Calculated properties

1. gaseous RuOCl3, name: trichlorooxoruthenium: ωB97X-D3(BJ) Ru-O distance 1.618 Å, shortest Ru-Cl distance (center to ligand) 2.192 Å, longest Ru-Cl distance (center to ligand) 2.207 Å, smallest Cl-Ru-Cl angle 96 degrees, largest Cl-Ru-Cl angle 111 degrees, smallest Cl-Ru-O angle 109 degrees